[r²SCAN+rVV10 and r²SCAN] ordered Mg0.5Cd0.5Te in Pmc2_1: C44 = 10.8 GPa, C55 = 10.9 GPa, C66 = 12.3 GPa
[DFT-r2SCAN] Zn2GaTaN4 in Pmn21, at 600 K: cutoff frequency for 50% of the phonon heat transport in 100 nm grains = 88 cm-1, cutoff frequency for 90% of the phonon heat transport in 100 nm grains = 169 cm-1
[HSE06 with spin–orbit coupling] Zn2SnSiAs4 in I-42m, electrons as charge carriers: S (300 K, doping 1e+18 cm⁻³) = -343 uV/K, S (300 K, doping 1e+19 cm⁻³) = -163 uV/K, S (300 K, doping 1e+20 cm⁻³) = -51 uV/K
[r²SCAN+U] Ba2NiUO6 in Fm-3m: √⟨u²⟩ per Cartesian component for Ba at 298 K = 0.085 Å, √⟨u²⟩ per Cartesian component for Ni at 298 K = 0.067 Å, √⟨u²⟩ per Cartesian component for U at 298 K = 0.057 Å, √⟨u²⟩ per Cartesian component for O at 298 K = 0.100 Å
[r²SCAN with spin–orbit coupling] BaMg5Si3 in Cmcm (remark: The undoped crystal's own electrons and holes change the coefficient by 10 μV/K or more up to 10¹⁹ per cm³ at 300 K, up to 10²⁰ at 600 K and up to 10²⁰ at 900 K, and the second set's often at heavier doping and lower temperature too. Those values, of which some even have their sign reversed, hang on the overlap, and on giving electrons and holes the same relaxation time. r2SCAN can close a real gap. HSE06 gives these bands a gap of 0.07 eV): undoped Seebeck coefficient at 300 K = 8 uV/K, undoped Seebeck coefficient at 600 K = -2 uV/K, undoped Seebeck coefficient at 900 K = -8 uV/K
[r²SCAN+U] Mg14NiVO16 in P4/mmm, 300 K: lattice contribution to the thermal conductivity parallel to a = 32 W/m·K, lattice thermal conductivity along the b axis = 32 W/m·K, κL,c = 35 W/m·K
[r²SCAN+U] goethite (FeO(OH)) in Pnma, 300 K: median group velocity of heat-carrying phonons along the direction of lowest thermal conductivity = 2.8 km/s, median relaxation time τ of the heat carriers in the most thermally resistive direction = 14 ps
[DFT-r2SCAN] half-Heusler TaFeSb in F-43m: average self-force constant of Ta = 242 N/m, average self-force constant of Fe = 251 N/m, average self-force constant of Sb = 237 N/m
[DFT-r2SCAN] SrNbO3 in Pnma, at 300 K (remark: metallic, and in good metals electrons carry most of the heat; the lattice part leaves out scattering by electrons, so may be too high): electronic heat conductivity λe at 300 K by the Wiedemann–Franz–Lorenz law = 67 W/m·K, κ_lat = 4.7 W/m·K, κL (isotopically pure) = 4.7 W/m·K, lattice thermal conductivity at a grain size of 100 nm = 4.0 W/m·K, lattice component of thermal diffusivity = 1.8 mm²/s, CV per unit volume = 2.56 MJ/(m³ K), anharmonic linewidth/frequency (heat-capacity-weighted, %) = 2.3
[r²SCAN+rVV10] Ba3BiN in P6_3/mmc, 300 K: κ_lat = 1.5 W/m·K, κL (isotopically pure) = 1.5 W/m·K, lattice thermal conductivity at a grain size of 100 nm = 1.3 W/m·K, lattice component of thermal diffusivity = 1.3 mm²/s, CV per unit volume = 1.18 MJ/(m³ K), anharmonic linewidth/frequency (heat-capacity-weighted, %) = 4.2
[HSE06 with spin–orbit coupling] CuScS2 in P3m1, p-type conduction: S (600 K, doping 1e+18 cm⁻³) = 669 uV/K, S (600 K, doping 1e+19 cm⁻³) = 470 uV/K, S (600 K, doping 1e+20 cm⁻³) = 274 uV/K, S (600 K, doping 1e+21 cm⁻³) = 102 uV/K
[r²SCAN+rVV10] LiAgGa2Te4 in I-4, 300 K: ω at 50% κph accumulation = 25 cm-1, ω at 90% κph accumulation = 62 cm-1